Crystal  System  Functional  Remark  EB (bound if positive) relative to 2 separate interstitial H atoms at 5.8 Å in a-InGaZn4O7, for EF = E_CBM(a-InGaZn4O7) [eV]
an O vacancy with added 2 H near the interface of amorphous HfO2 on amorphous InGaZn4O7  0.6 Å into the amorphous InGaZn4O7 from interface 1  r2SCAN meta-GGA  one site in one model; a nearby site is lower; a lower state of another sort isn't counted; includes a wider rearrangement of the stack; a lower structure may be missing; not checked against measurements  0.12